Compound & Space group & Theory & Result \\
\hline
Ba$_{3}$U$_{2}$VS$_{9}$ & P-3m1 & r²SCAN+rVV10 & nearest-neighbour bond length d(V–S) 2.42 Å; nearest-neighbour bond length d(U–S) 2.53 Å; nearest-neighbour bond length d(Ba–S) 3.55 Å \\
MgZr$_{2}$TaN$_{4}$ & P2/m & r²SCAN & nearest-neighbour bond length d(Mg–N) 2.18 Å; nearest-neighbour bond length d(Ta–N) 2.18 Å; nearest-neighbour bond length d(Zr–N) 2.25 Å \\
Li$_{4}$AgPu$_{3}$S$_{8}$ & R-3m & r²SCAN & nearest-neighbour bond length d(Li–S) 2.69 Å; nearest-neighbour bond length d(Pu–S) 2.71 Å; nearest-neighbour bond length d(Ag–S) 2.77 Å \\
Cs$_{2}$IrOCl$_{5}$ & Cmcm & r²SCAN+rVV10 & nearest-neighbour bond length d(Ir–O) 1.78 Å; nearest-neighbour bond length d(Ir–Cl) 2.35 Å; nearest-neighbour bond length d(Cs–Cl) 3.43 Å \\
Zr2TiAl & Fm-3m & r²SCAN & nearest-neighbour bond length d(Zr–Al) 2.97 Å; nearest-neighbour bond length d(Zr–Ti) 2.97 Å \\
Li$_{2}$ZnSnTe$_{4}$ & Pc & r²SCAN+rVV10 & nearest-neighbour bond length d(Zn–Te) 2.63 Å; nearest-neighbour bond length d(Li–Te) 2.72 Å; nearest-neighbour bond length d(Sn–Te) 2.76 Å \\
BIBO (BiB$_{3}$O$_{6}$) & - & r²SCAN & nearest-neighbour bond length d(B–O) 1.34 Å; nearest-neighbour bond length d(Bi–O) 2.11 Å \\
Li$_{3}$NpS$_{3}$ & R-3 & r²SCAN & nearest-neighbour bond length d(Li–S) 2.45 Å; nearest-neighbour bond length d(Np–S) 2.81 Å \\
EuSnI$_{4}$ & C2/m & r²SCAN+rVV10 & nearest-neighbour bond length d(Sn–I) 3.18 Å; nearest-neighbour bond length d(Eu–I) 3.22 Å \\
HfAl$_{2}$Si & Cmcm & r²SCAN & nearest-neighbour bond length d(Al–Si) 2.56 Å; nearest-neighbour bond length d(Hf–Si) 2.71 Å \\
HgAsP & Cm & r²SCAN+rVV10 & nearest-neighbour bond length d(As–P) 2.34 Å; nearest-neighbour bond length d(Hg–P) 2.50 Å \\
La$_{2}$ZrAu$_{3}$Al$_{4}$ & P-4m2 & r²SCAN & nearest-neighbour bond length d(Au–Al) 2.55 Å; nearest-neighbour bond length d(Zr–Al) 2.78 Å; nearest-neighbour bond length d(La–Al) 3.31 Å \\
CsTe$_{2}$O$_{6}$ & Fd-3m & r²SCAN & nearest-neighbour bond length d(Te–O) 1.97 Å; nearest-neighbour bond length d(Cs–O) 3.22 Å \\
Sc$_{2}$Mo$_{4}$Al$_{3}$C$_{3}$ i-MAX phase & - & r²SCAN & nearest-neighbour bond length d(Mo–C) 2.06 Å; nearest-neighbour bond length d(Sc–C) 2.34 Å; shortest Al–Al bond length 2.70 Å \\
NaClO$_{2}$·3H$_{2}$O & P-1 & r²SCAN+rVV10 & nearest-neighbour bond length d(H–O) 0.97 Å; nearest-neighbour bond length d(Cl–O) 1.57 Å; nearest-neighbour bond length d(Na–O) 2.33 Å \\
CsNiScF$_{6}$ & Imma & r²SCAN+U & nearest-neighbour bond length d(Ni–F) 1.97 Å; nearest-neighbour bond length d(Sc–F) 2.00 Å; nearest-neighbour bond length d(Cs–F) 3.03 Å \\
Ca$_{4}$Rh$_{7}$As$_{6}$ & Im-3m & r²SCAN & nearest-neighbour bond length d(Rh–As) 2.55 Å; nearest-neighbour bond length d(Ca–Rh) 2.95 Å \\
Sc$_{2}$RhGe$_{2}$ & C2/m & r²SCAN & nearest-neighbour bond length d(Rh–Ge) 2.42 Å; nearest-neighbour bond length d(Sc–Ge) 2.76 Å \\
Ba$_{6}$Zn$_{6}$HfS$_{14}$ & I4/mcm & r²SCAN & nearest-neighbour bond length d(Zn–S) 2.29 Å; nearest-neighbour bond length d(Hf–S) 2.46 Å; nearest-neighbour bond length d(Ba–S) 3.14 Å \\
Mn3FePd12 & P4/mmm & r²SCAN & nearest-neighbour bond length d(Fe–Pd) 2.71 Å; shortest Pd–Pd bond length 2.71 Å; nearest-neighbour bond length d(Mn–Pd) 2.75 Å \\
SrGaS3 & P-1 & r²SCAN & shortest S–S bond length 2.13 Å; nearest-neighbour bond length d(Ga–S) 2.22 Å; nearest-neighbour bond length d(Sr–S) 3.02 Å \\
ZrPt$_{2}$Zn$_{2}$ & P2$_{1}$/m & r²SCAN & shortest Zn–Zn bond length 2.59 Å; nearest-neighbour bond length d(Zr–Pt) 2.65 Å; nearest-neighbour bond length d(Pt–Zn) 2.68 Å \\
BaB$_{2}$H$_{6}$ & R3m & r²SCAN+rVV10 & nearest-neighbour bond length d(B–H) 1.23 Å; nearest-neighbour bond length d(Ba–H) 2.77 Å \\
Y4AlSe2S & P2/m & r²SCAN & nearest-neighbour bond length d(Y–S) 2.83 Å; nearest-neighbour bond length d(Y–Al) 2.86 Å; nearest-neighbour bond length d(Y–Se) 2.89 Å \\